Simulation summary

CH<sub>2</sub>CHCH* → C<sub>2</sub>H<sub>2</sub>* + CH<sub>2</sub>* on Ni-terminated δ-Ni<sub>2</sub>Si(100) (b < a < c) by harmonic transition-state theory on r2SCAN+rVV10//rev-vdW-DF2 (remark: the same calculation in rev-vdW-DF2 missed its lab check on barriers; the surface itself rearranges) -> log₁₀ of the forward rate constant k<sub>f</sub> (s⁻¹) at 200 °C 1.0, log₁₀ of the forward rate constant k<sub>f</sub> (s⁻¹) at 300 °C 3.0, log₁₀ of the forward rate constant k<sub>f</sub> (s⁻¹) at 400 °C 4.5, log10(k<sub>rev</sub>/s⁻¹) at 300 °C, per site at unit coverages 6.8
the gas-phase reaction Co(MeCp)(C2H4)2 + H2 → CoH(C2H4)2 + MeCpH by transition-state theory on ωB97M-V//PBE0-D3(BJ) (remark: not checked against measurements; spin-contaminated; the products need a change of spin; a lower saddle may have been missed; oxidative addition wasn't searched) -> log10 of the pseudo-first-order rate coefficient (s⁻¹) at 200 °C under 100 Pa of the co-reactant -19.1, log10 of the pseudo-first-order rate coefficient (s⁻¹) at 300 °C under 100 Pa of the co-reactant -14.8, log10 of the pseudo-first-order rate coefficient (s⁻¹) at 400 °C under 100 Pa of the co-reactant -11.9
B2 ScCu by PBEsol (remark: not checked against measurements) -> ρ₀λ figure of merit in the constant-mean-free-path approximation 9.51 ×10⁻¹⁶ Ω m²
gas-phase reaction MoOF4 + SiCl(OSiH3)3 → MoOClF3 + SiF(OSiH3)3, second reactant: a molecular model of a chloride; surface modeled: silica by ωB97M-V//ωB97X-D3(BJ) (remark: not checked against measurements) -> singlet TS enthalpy relative to isolated reactants (T = 298 K) 53.0 kJ mol⁻¹
alpha-quartz SiO2 [P3221], S on O's site next to interstitial F, charge 0, C1 symmetry by RPBE at r2SCAN's lattice -> bond length r(F–Si) in the defect centre 1.626 Å
the aqueous oxidation of the Ge-Ge bond of Ge(GeH3)3-GeH3 (a cluster model of germanium) by H2O2, 3 further explicit waters, etchant at 1 mol/L, one-step oxidation by LC-ωPBE-D3(BJ)/SMD//B3LYP-D4 (remark: this method missed its lab check) -> ΔG(separated reactants → reactant complex) at 25 °C 24.9 kJ mol⁻¹, Gibbs energy of the transition state relative to the separated reactants (2 Ge-O bonds form, Ge-Ge breaks, O-O breaks and H transfer, 25 °C) 210.9 kJ/mol, Gibbs free energy of the product complex relative to the separated reactants at 25 °C -318.3 kJ mol⁻¹
Si-terminated ZrSi<sub>2</sub>(021) surface with an adsorbed layer of atomic chlorine (lattice constants c < a < b), 0.92 nm² cell by RPBE//rev-vdW-DF2 (remark: not checked against measurements; the surface itself rearranges; at best metastable in rev-vdW-DF2; may be far too high, as forms that rebuild the surface were set aside) -> average formation energy per adsorbate at a coverage of 12.0 nm⁻², relative to gas-phase Cl<sub>2</sub> -1.31 eV
polar o-phase (Pca21) ZrO<sub>2</sub> (110) film with 4 layers of metal ions and vacuum on both sides, polar axis c, bare by r2SCAN+rVV10 (remark: this method missed its lab check) -> cation interlayer relaxation Δd_1,2 vs. bulk (counted from the surface inward, top and bottom averaged) -22.8 %, cation interlayer relaxation Δd_2,3 vs. bulk (counted from the surface inward, top and bottom averaged) 16.0 %
gas-phase reaction Al(MeCp)(CH3)2 → Al(MeCp)(CH3) + CH3 by CCSD(T)//PBE0-D3(BJ) (remark: not checked against measurements) -> ΔH<sub>rxn</sub> at 298 K 321.4 kJ mol⁻¹
transition state for the gas-phase ligand-exchange reaction Al(CH<sub>3</sub>)<sub>3</sub> + Si<sub>2</sub>H<sub>6</sub> → AlH(CH<sub>3</sub>)<sub>2</sub> + CH<sub>3</sub>SiH<sub>2</sub>SiH<sub>3</sub>, singlet path by ωB97X-D3(BJ) -> length of the breaking Al–C bond 2.09 Å, Al–C Mayer BO (bond being broken) 0.61, length of the breaking Si–H bond 1.67 Å, Si–H Mayer BO (bond being broken) 0.45, length of the developing aluminum–hydrogen bond 1.67 Å, Mayer bond order of the forming Al-H bond 0.44
supported Al_3 cluster on bare θ-TaN(0001), Ta-terminated, lowest form found, unreacted with the surface by PBEsol (remark: the same calculation in r2SCAN+rVV10 missed its lab check) -> average adatom–adatom binding energy per atom of the cluster, isolated-adatom reference (positive = attractive) 0.40 eV, ΔE for detaching one adatom to infinite separation on the surface 0.88 eV, E<sub>form</sub> per atom (vs. bulk metal) -0.67 eV, cohesive energy per atom of the adsorbed cluster, including its bonding to the surface, vs. free atoms (positive = bound) 4.48 eV
electron-impact ion-pair formation from gas-phase ZrBr<sub>3</sub> giving ZrBr<sub>2</sub>⁺ and Br⁻ by r2SCAN-D4//ωB97X-D3(BJ) (remark: not checked against measurements) -> 0 K thermochemical threshold energy 8.39 eV
gaseous MoCl3Br2, name: dibromotrichloromolybdenum by binary-encounter-Bethe (BEB) theory on Hartree-Fock orbitals with an ωB97M-V threshold (remark: not checked against measurements; its ionization threshold is unsure; Hartree-Fock's electronic state may differ from DFT's) -> maximum total electron ionization cross section σ<sub>max</sub> 20.1 Å², peak position of the electron-impact ionization cross section 70 eV
AlH(CH<sub>3</sub>)Cl adsorbed on the Al-terminated RuAl(100) surface by r2SCAN+rVV10//rev-vdW-DF2 (remark: the same calculation in rev-vdW-DF2 missed its lab check on binding energies) -> ΔG<sub>ads</sub> (harmonic approximation, 200 °C, 10 Pa) -1.08 eV, ΔG<sub>ads</sub> (harmonic approximation, 300 °C, 10 Pa) -0.80 eV, ΔG<sub>ads</sub> (harmonic approximation, 400 °C, 10 Pa) -0.52 eV
amorphous multicomponent oxide with In, Ga and Zn cations in a mole ratio of 2:1:1, In atom (bonded to 6 O; 3.93 Å from the defect) at interstitial H (charge +1; as a hydroxyl; nearest metals In at 2.6 Å, In at 2.7 Å, In at 2.7 Å, Zn at 2.8 Å and Ga at 3.2 Å) by r2SCAN (remark: not checked against measurements; a learned potential made the glass; without the cell's charged background, about 0.2 eV higher per unit of positive charge; with the core hole its sign may differ) -> initial-state In 1s binding energy relative to the average for indium in the defect-free film -0.24 eV, initial-state chemical shift of the In 1s XPS binding energy from the same atom's defect-free value 0.01 eV
gas-phase dissociative ionization e⁻ + HfCl4(SMe2) → HfCl4⁺ + Me2S + 2 e⁻ by PBE0-D3(BJ)//ωB97X-D3(BJ) (remark: not checked against measurements) -> 0 K thermochemical threshold energy 12.04 eV
Cu [Fm-3m], jump of one solute Mg atom into a neighboring Cu vacancy, 2.53 Å jump with fractional vector 0, 0.5, 0.5 by r2SCAN + a wind-force scattering model (remark: this method missed its lab check; the calculated sign isn't robust) -> electromigration wind-force coefficient K, Z*<sub>wind</sub> × ρ, with j parallel to the jump vector (negative = force in the direction of electron flow) -9 μΩ·cm
molybdenum disilicide (MoSi<sub>2</sub>) [I4/mmm, #139], Ti<sub>Mo</sub> defect, rich limits set by the pure elements or spontaneous vacancies, ignoring other compounds by r2SCAN (remark: not checked against measurements; may not be converged with the cell's size) -> solution energy of Ti under Mo-rich conditions, relative to bulk Ti 0.43 eV, solution energy of Ti under Si-rich conditions, relative to bulk Ti -0.99 eV
Ce-doped o-ZrO<sub>2</sub> (Pca2₁) at 12.5% cation substitution with clustered dopants, stress-free, Zr28Ce4O64 cell, uniform polarization reversal with the polar and spacer layers swapping roles by PBEsol (remark: not checked against measurements) -> ferroelectric switching energy barrier 19.7 meV per formula unit, E<sub>reversed</sub> − E<sub>initial</sub> (dopants fixed in place) 6.8 meV per formula unit, spontaneous polarization P<sub>s</sub> (half the switched charge along c) 45.8 μC/cm²
pair of neutral Sn and Pb atoms in vacuum, lowest electronic state found, relative to the separate atoms by scalar-relativistic ωB97M-V (remark: not checked against measurements) -> E<sub>int</sub> at R = 0.4 Å 8872.3 eV, E<sub>int</sub> at R = 0.45 Å 6225.5 eV, E<sub>int</sub> at R = 0.5 Å 4525.0 eV, E<sub>int</sub> at R = 0.6 Å 2556.1 eV, E<sub>int</sub> at R = 0.7 Å 1487.6 eV, E<sub>int</sub> at R = 0.8 Å 896.6 eV
Ir1 Mg3 [P6<sub>3</sub>/mmc, #194], r2SCAN structure by r2SCAN -> ρλ along the a axis at constant λ 16.5 ×10⁻¹⁶ Ω m², (ρ₀λ)_c, constant mean free path 13.4 ×10⁻¹⁶ Ω m², resistivity times electron mean free path (same λ for all states, from the directional mean of the conductivity) 15.3 ×10⁻¹⁶ Ω m²
wurtzite CoO(0001) with 5.7 bridging OH per nm² (a model of cobalt's native oxide), H2 adsorbed on a full inhibitor layer of acetic acid (bound by AcOH + OH* → C2H3O2* + H2O; 5.7 per nm²), 1.40 nm² cell by optB88-vdW//r2SCAN+rVV10 (remark: r2SCAN+rVV10 missed its lab check on layers' densities and losses; this method nearly closes the oxide's gap) -> molecular adsorption energy (negative if bound) -0.11 eV
B2 Ge1 Mg2 Rh5 [P4/mbm, #127], r2SCAN structure by HSE06 -> ρλ along the a axis at constant λ 37.5 ×10⁻¹⁶ Ω m², (ρ₀λ)_c, constant mean free path 20.6 ×10⁻¹⁶ Ω m², resistivity times electron mean free path (same λ for all states, from the directional mean of the conductivity) 29.5 ×10⁻¹⁶ Ω m²
Al3 Pt5 [Pbam, #55] by r2SCAN+rVV10//rev-vdW-DF2 -> heat of formation at 298 K from harmonic phonons -0.944 eV/atom
pair of neutral Se and W atoms in vacuum, lowest electronic state found, relative to the separate atoms by scalar-relativistic LDA (remark: not checked against measurements; lacks spin-orbit coupling, which matters here) -> E<sub>int</sub> at R = 1 Å 190.5 eV, E<sub>int</sub> at R = 1.1 Å 120.1 eV, E<sub>int</sub> at R = 1.2 Å 76.71 eV, E<sub>int</sub> at R = 1.3 Å 47.76 eV, E<sub>int</sub> at R = 1.4 Å 28.11 eV, E<sub>int</sub> at R = 1.5 Å 15.29 eV
bond scission of adsorbed Ir(CH<sub>2</sub>CHCH<sub>2</sub>)<sub>3</sub> that gives Ir(CH<sub>2</sub>CHCH<sub>2</sub>)<sub>2</sub>(CH<sub>2</sub>CCH<sub>2</sub>)* and H* on iridium (111) by harmonic transition-state theory on RPBE//rev-vdW-DF2 (remark: the reactant is unbound in this method, so this means little) -> log₁₀ of the forward rate constant k<sub>f</sub> (s⁻¹) at 200 °C 10.1, log₁₀ of the forward rate constant k<sub>f</sub> (s⁻¹) at 300 °C 10.7, log₁₀ of the forward rate constant k<sub>f</sub> (s⁻¹) at 400 °C 11.1
reaction IrCp(CO)2* → Ir(cyclo[CCHCHCHCH])(CO)2* + H* on Al/Ir-terminated IrAl(110) by harmonic transition-state theory on rev-vdW-DF2 (remark: this method missed its lab check on barriers) -> log₁₀ of the forward rate constant k<sub>f</sub> (s⁻¹) at 200 °C 6.7, log₁₀ of the forward rate constant k<sub>f</sub> (s⁻¹) at 300 °C 7.7, log₁₀ of the forward rate constant k<sub>f</sub> (s⁻¹) at 400 °C 8.4, log10(k<sub>rev</sub>/s⁻¹) at 300 °C, per site at unit coverages 3.2, reactive sticking coefficient at 300 °C (log10) 0.0
Ru (0001), bare, full inhibitor layer of 1-hexene (bound by BuCHCH2 → C6H11* + ½ H2), 1.57 nm² cell, 4.4 molecules per nm² by r2SCAN+rVV10 (remark: the full layer's count is a toss-up) -> ⟨d(C–Ru)⟩ for bonds to the surface 2.17 Å, average Bader charge on each molecule's largest adsorbed fragment -0.49 e, change in the cell's dipole moment from the uninhibited surface (positive if its positive end points outward) 1.30 e Å
product complex of the gas-phase reaction HF + Si(OH)3(Si(OH)3) → SiH(OH)3 + SiF(OH)3, singlet; second reactant: a molecular model of an oxygen vacancy, which is an Si-Si bond; surface modeled: silica by PBE0-D3(BJ)//ωB97X-D3(BJ) (remark: not checked against measurements) -> ΔH(298 K) relative to separated reactants -206.1 kJ mol⁻¹
amorphous InGaZnO4, O atom (bonded to 1 In, 2 Ga and 1 Zn; 3.75 Å from the defect) at an O vacancy (charge +2; the missing O was bonded to 1 In, 1 Ga and 1 Zn; nearest metals In at 2.1 Å, Zn at 2.2 Å, Ga at 2.4 Å, Zn at 2.9 Å and Zn at 3.0 Å) by HSE06 on r2SCAN geometries (remark: such values missed their lab check; a learned potential made the glass) -> ¹⁷O quadrupole coupling constant (C_Q) -4.47 MHz
an extra Na atom in amorphous Al2O3, charge +1, Fermi level at mid-gap, mean over cells' lowest sites by r2SCAN (remark: not checked against measurements; a learned potential made the glass) -> solution energy relative to bulk Na -1.55 eV, solution energy relative to a free sodium atom -2.63 eV
amorphous indium gallium oxide with an atomic In:Ga ratio of 1:1, O atom (bonded to 3 In and 1 Ga; 3.65 Å from the defect) at interstitial H (charge -1; as H on metal; nearest metals Ga at 1.7 Å, In at 2.0 Å, Ga at 2.7 Å, In at 3.3 Å and In at 3.3 Å) by r2SCAN (remark: such values missed their lab check; a learned potential made the glass; usually not the lowest form at this charge) -> ¹⁷O quadrupole coupling constant (C_Q) -3.13 MHz, EFG tensor asymmetry 0.41